DFT results

[RPBE] NH3 adsorbed on bare Pd(111), coverage 0.95 per nm², intact: shortest adsorbate–surface N–Pd distance = 2.21 Å